Relaxed structures from a DFT study of SiH3 adsorbed on Si-terminated Mo3Si(110) precovered with 14.8 Si per nm²

They can include metastable forms and reference structures, such as a clean host or a free molecule. Learned potentials proposed many of the starting structures, and made any amorphous part.

A slab (H3Mo48Si45), relaxed in rev-vdW-DF2 with the first 32 atoms held:
96
Lattice="11.9807 0 0 -3.9936 11.2955 0 0 0 25" pbc="T T F"
Si 5.99 0 6
Si 9.984 1.412 6
Si 1.997 2.824 6
Si 5.99 4.236 6
Si -1.997 5.648 6
Si 1.997 7.06 6
Si 5.99 8.472 6
Si -1.997 9.884 6
Mo 0.499 0.706 6.865
Mo 3.494 0.706 6.865
Mo -0.499 3.53 6.865
Mo 8.486 3.53 6.865
Mo 4.493 6.354 6.865
Mo 7.488 6.354 6.865
Mo 0.499 9.178 6.865
Mo 3.494 9.178 6.865
Mo 7.987 0.706 7.729
Mo 5.99 2.118 7.729
Mo 3.994 3.53 7.729
Mo 1.997 4.942 7.729
Mo 0 6.354 7.729
Mo -1.997 7.766 7.729
Mo 7.987 9.178 7.729
Mo 5.99 10.589 7.729
Mo 1.498 2.118 8.594
Mo 10.483 2.118 8.594
Mo 6.489 4.942 8.594
Mo 9.485 4.942 8.594
Mo 2.496 7.766 8.594
Mo 5.491 7.766 8.594
Mo -1.498 10.589 8.594
Mo 1.498 10.589 8.594
Si -0.003 0.007 9.437
Si 0 4.236 9.432
Si 4.009 5.649 9.444
Si -0.001 8.488 9.434
Si 3.992 9.883 9.447
Si 4 1.398 9.458
Si 7.989 2.825 9.466
Si 7.977 7.053 9.468
Mo 9.433 0.664 10.304
Mo 6.509 0.753 10.332
Mo 5.467 3.476 10.3
Mo 2.533 3.567 10.329
Mo 1.481 6.298 10.323
Mo -1.479 6.408 10.306
Mo -2.54 9.114 10.318
Mo 6.534 9.222 10.293
Mo 2.002 0.71 11.104
Mo 0.03 2.12 11.148
Mo 10 3.533 11.14
Mo 3.979 7.766 11.144
Mo 1.995 9.167 11.118
Mo 8.002 4.94 11.167
Mo 6.003 6.361 11.202
Mo 0.008 10.587 11.245
Mo 0.365 4.81 12.107
Mo 3.62 5.09 12.121
Mo -0.37 7.848 12.092
Mo 4.363 10.467 12.142
Mo 7.569 10.712 12.12
Mo 4.375 2.028 12.192
Mo 7.617 2.198 12.22
Mo 8.424 7.674 12.305
Si 9.999 1.308 12.675
Si 5.997 4.106 12.691
Si -1.962 5.744 12.735
Si 5.986 8.617 12.658
Si -2.114 9.805 12.696
Si 6.074 0.147 12.796
Si 2.068 3.015 12.793
Si 1.952 6.891 12.789
Si 3.147 0.348 13.64
Si 0.88 1.078 13.59
Si 2.92 8.929 13.619
Si -1.106 3.372 13.707
Si 5.014 6.614 13.733
Si 0.621 9.629 13.738
Si 7.335 5.97 13.841
Si 8.526 3.905 13.893
Si 4.297 3.743 14.303
Si -0.051 6.264 14.262
Si 8.527 0.479 14.393
Si -1.43 8.267 14.446
Si 7.492 9.373 14.401
Si 5.143 1.538 14.711
Si 0.929 4.077 14.738
Si 3.061 5.732 14.796
Si 4.917 9.39 14.791
Si 11.029 0.382 14.88
Si 7.351 2.305 15.162
Si 8.488 7.483 15.316
H 2.511 1.479 16.636
Si 3.944 1.053 16.7
H 0.016 10.883 16.994
H 4.632 1.806 17.796

A slab (H3Mo48Si45), relaxed in rev-vdW-DF2 with the first 32 atoms held:
96
Lattice="11.9807 0 0 -3.9936 11.2955 0 0 0 25" pbc="T T F"
Si 5.99 0 6
Si 9.984 1.412 6
Si 1.997 2.824 6
Si 5.99 4.236 6
Si -1.997 5.648 6
Si 1.997 7.06 6
Si 5.99 8.472 6
Si -1.997 9.884 6
Mo 0.499 0.706 6.865
Mo 3.494 0.706 6.865
Mo -0.499 3.53 6.865
Mo 8.486 3.53 6.865
Mo 4.493 6.354 6.865
Mo 7.488 6.354 6.865
Mo 0.499 9.178 6.865
Mo 3.494 9.178 6.865
Mo 7.987 0.706 7.729
Mo 5.99 2.118 7.729
Mo 3.994 3.53 7.729
Mo 1.997 4.942 7.729
Mo 0 6.354 7.729
Mo -1.997 7.766 7.729
Mo 7.987 9.178 7.729
Mo 5.99 10.589 7.729
Mo 1.498 2.118 8.594
Mo 10.483 2.118 8.594
Mo 6.489 4.942 8.594
Mo 9.485 4.942 8.594
Mo 2.496 7.766 8.594
Mo 5.491 7.766 8.594
Mo -1.498 10.589 8.594
Mo 1.498 10.589 8.594
Si 0.003 0.008 9.445
Si 7.998 2.833 9.449
Si 0.001 4.233 9.444
Si 4.004 5.648 9.434
Si -0.007 8.49 9.443
Si 3.989 1.399 9.455
Si 7.983 7.064 9.456
Si 3.988 9.879 9.451
Mo 6.52 0.749 10.307
Mo 9.434 0.653 10.295
Mo 5.474 3.481 10.297
Mo 2.526 3.567 10.32
Mo 1.49 6.317 10.326
Mo -1.47 6.401 10.305
Mo -2.529 9.126 10.331
Mo 6.53 9.231 10.287
Mo 1.987 0.698 11.132
Mo 3.975 7.777 11.14
Mo 1.989 9.169 11.122
Mo 0.005 2.116 11.181
Mo 9.982 3.543 11.16
Mo 7.99 4.966 11.176
Mo 5.987 6.365 11.186
Mo 0.004 10.599 11.248
Mo 4.362 2.024 12.13
Mo 7.574 2.223 12.139
Mo 0.405 4.823 12.102
Mo 3.627 5.097 12.1
Mo -0.364 7.857 12.109
Mo 7.613 10.67 12.134
Mo 8.378 7.634 12.211
Mo 4.408 10.473 12.205
Si 6.02 8.593 12.65
Si 6.103 0.161 12.747
Si 9.966 1.245 12.663
Si 5.972 4.089 12.714
Si 2.094 3.027 12.798
Si -1.926 5.804 12.758
Si 1.979 6.888 12.812
Si -2.069 9.707 12.773
Si 0.797 1.129 13.618
Si -0.9 3.202 13.644
Si 2.937 8.932 13.615
Si 3.075 0.391 13.672
Si 8.769 3.856 13.667
Si 0.709 9.655 13.713
Si 7.35 5.86 13.781
Si 5.048 6.551 13.751
Si 4.248 3.553 14.277
Si -0.048 6.292 14.263
Si 7.661 9.162 14.357
Si 8.9 0.254 14.578
Si 5.093 1.268 14.672
Si -1.068 8.424 14.685
Si 7.426 2.071 14.812
Si 0.958 4.148 14.774
Si 3.134 5.594 14.797
Si 4.977 9.102 14.801
Si 11.29 0.07 15.072
Si 8.758 7.255 15.081
H 6.714 4.574 16.68
Si 7.589 3.367 16.778
H 8.995 3.784 17.066
H 7.098 2.492 17.889

A slab (H3Mo48Si45), relaxed in rev-vdW-DF2 with the first 32 atoms held:
96
Lattice="11.9807 0 0 -3.9936 11.2955 0 0 0 25" pbc="T T F"
Si 5.99 0 6
Si 9.984 1.412 6
Si 1.997 2.824 6
Si 5.99 4.236 6
Si -1.997 5.648 6
Si 1.997 7.06 6
Si 5.99 8.472 6
Si -1.997 9.884 6
Mo 0.499 0.706 6.865
Mo 3.494 0.706 6.865
Mo -0.499 3.53 6.865
Mo 8.486 3.53 6.865
Mo 4.493 6.354 6.865
Mo 7.488 6.354 6.865
Mo 0.499 9.178 6.865
Mo 3.494 9.178 6.865
Mo 7.987 0.706 7.729
Mo 5.99 2.118 7.729
Mo 3.994 3.53 7.729
Mo 1.997 4.942 7.729
Mo 0 6.354 7.729
Mo -1.997 7.766 7.729
Mo 7.987 9.178 7.729
Mo 5.99 10.589 7.729
Mo 1.498 2.118 8.594
Mo 10.483 2.118 8.594
Mo 6.489 4.942 8.594
Mo 9.485 4.942 8.594
Mo 2.496 7.766 8.594
Mo 5.491 7.766 8.594
Mo -1.498 10.589 8.594
Mo 1.498 10.589 8.594
Si -0.001 0.003 9.444
Si 3.983 1.403 9.449
Si -0.003 4.228 9.445
Si 7.995 7.041 9.443
Si 3.983 9.883 9.434
Si 7.991 2.837 9.455
Si 3.999 5.652 9.451
Si 0.004 8.468 9.456
Mo 9.455 0.668 10.32
Mo 6.506 0.755 10.297
Mo 5.46 3.487 10.307
Mo 2.547 3.583 10.295
Mo 1.457 6.3 10.287
Mo -1.464 6.406 10.331
Mo -2.523 9.13 10.305
Mo 6.497 9.214 10.326
Mo 9.993 3.537 11.131
Mo 5.999 6.362 11.122
Mo 4.012 7.755 11.139
Mo 1.998 0.693 11.159
Mo -0.005 2.12 11.18
Mo 7.983 4.932 11.248
Mo 2 9.166 11.186
Mo -0.003 10.566 11.176
Mo 4.407 2.012 12.139
Mo 7.619 2.212 12.13
Mo 0.375 4.861 12.133
Mo 8.351 7.674 12.109
Mo 4.36 10.434 12.1
Mo 7.582 10.708 12.101
Mo 3.579 5.058 12.205
Mo -0.392 7.896 12.214
Si 1.968 6.939 12.649
Si 6.008 0.146 12.715
Si 2.015 2.99 12.663
Si 5.878 4.076 12.748
Si 9.886 1.209 12.797
Si -1.924 5.823 12.772
Si 6.009 8.643 12.812
Si -2.068 9.728 12.756
Si 0.899 1.034 13.643
Si -0.798 3.107 13.617
Si 5.05 6.599 13.616
Si 3.211 0.38 13.667
Si 8.905 3.846 13.673
Si 7.279 5.877 13.714
Si 2.935 8.984 13.752
Si 0.632 9.671 13.783
Si 7.733 0.683 14.277
Si 8.036 9.242 14.262
Si 0.333 6.366 14.359
Si 3.083 3.98 14.577
Si 6.887 2.967 14.672
Si 9.058 7.11 14.682
Si 11.022 0.089 14.773
Si 4.554 2.162 14.814
Si 3.011 6.427 14.801
Si 4.851 9.936 14.797
Si 0.692 4.161 15.073
Si -0.767 8.269 15.086
H 1.282 10.971 16.699
Si 4.384 0.872 16.782
H 2.98 0.438 17.058
H 4.854 1.756 17.895

A slab (H3Mo48Si45), relaxed in rev-vdW-DF2 with the first 32 atoms held:
96
Lattice="11.9807 0 0 -3.9936 11.2955 0 0 0 25" pbc="T T F"
Si 5.99 0 6
Si 9.984 1.412 6
Si 1.997 2.824 6
Si 5.99 4.236 6
Si -1.997 5.648 6
Si 1.997 7.06 6
Si 5.99 8.472 6
Si -1.997 9.884 6
Mo 0.499 0.706 6.865
Mo 3.494 0.706 6.865
Mo -0.499 3.53 6.865
Mo 8.486 3.53 6.865
Mo 4.493 6.354 6.865
Mo 7.488 6.354 6.865
Mo 0.499 9.178 6.865
Mo 3.494 9.178 6.865
Mo 7.987 0.706 7.729
Mo 5.99 2.118 7.729
Mo 3.994 3.53 7.729
Mo 1.997 4.942 7.729
Mo 0 6.354 7.729
Mo -1.997 7.766 7.729
Mo 7.987 9.178 7.729
Mo 5.99 10.589 7.729
Mo 1.498 2.118 8.594
Mo 10.483 2.118 8.594
Mo 6.489 4.942 8.594
Mo 9.485 4.942 8.594
Mo 2.496 7.766 8.594
Mo 5.491 7.766 8.594
Mo -1.498 10.589 8.594
Mo 1.498 10.589 8.594
Si 3.999 1.393 9.423
Si -0.014 4.243 9.448
Si 3.995 5.652 9.448
Si 0.002 8.484 9.444
Si 3.992 9.869 9.442
Si -3.991 11.29 9.434
Si 7.994 2.831 9.471
Si 7.989 7.058 9.463
Mo 9.43 0.654 10.278
Mo 6.527 0.767 10.328
Mo 5.48 3.49 10.304
Mo 2.511 3.573 10.325
Mo 1.469 6.294 10.339
Mo -1.477 6.396 10.315
Mo -2.526 9.11 10.326
Mo 6.551 9.222 10.306
Mo 1.985 0.741 11.095
Mo -0.007 2.116 11.099
Mo 6.022 6.377 11.139
Mo 1.999 9.161 11.109
Mo 9.957 3.516 11.2
Mo 7.983 4.951 11.184
Mo 3.99 7.76 11.161
Mo -0.002 10.588 11.249
Mo 4.366 2.017 12.056
Mo 3.617 5.057 12.119
Mo -0.353 7.819 12.136
Mo 4.387 10.474 12.122
Mo 7.593 10.746 12.147
Mo 0.401 4.731 12.166
Mo 7.508 2.215 12.325
Mo 8.42 7.735 12.334
Si 9.935 1.28 12.618
Si 6.086 0.045 12.713
Si 5.915 4.144 12.75
Si -1.989 5.756 12.731
Si 5.987 8.615 12.678
Si -2.068 9.862 12.683
Si 2.05 2.906 12.793
Si 1.937 6.871 12.796
Si 5.033 6.567 13.649
Si 3.048 8.85 13.617
Si 1.168 0.845 13.661
Si -1.039 3.245 13.701
Si 0.74 9.481 13.721
Si 3.515 0.259 13.795
Si 8.629 3.935 13.842
Si 7.363 5.971 13.818
Si 3.905 3.555 14.28
Si -0.333 6.308 14.322
Si 8.48 0.543 14.419
Si 5.501 1.742 14.395
Si -1.599 8.36 14.451
Si 7.367 9.512 14.451
Si 11.03 0.73 14.738
Si 1.015 4.424 14.7
Si 3.072 5.795 14.76
Si 4.904 9.541 14.862
Si 8.356 7.572 15.329
Si 7.521 2.439 15.37
Si 0.426 3.527 16.796
H 1.131 2.221 16.973
H -1.041 3.351 17.013
H 0.965 4.512 17.785
